DFT results

optB88-vdW//r2SCAN+rVV10 run on methyl-terminated amorphous SiO2 with residual OH (2.8 Si-CH3 and 1.4 OH per nm²), a model of SiOCH, acetone adsorbed, 1.45 nm² periodic slab model (remark: not checked against measurements; one patch of a glass that a learned potential made; the slab may have a lower form) finished: molecular adsorption energy (negative if bound) = -0.98 eV